Simulation summary

At the r2SCAN+rVV10 level, a rearranged form of bare monoclinic ZrO2(001), after adsorbing 2.8 HF per nm² (1.07 nm² cell) (remark: a rebuilt layer, which a real surface needn't reach; from a provisional projection) shows a mean ICOHP per F-Zr bond, added F with 2 Zr neighbors of -3.41 eV and an average F–Zr ICOBI of added F atoms coordinated to 2 Zr of 0.37.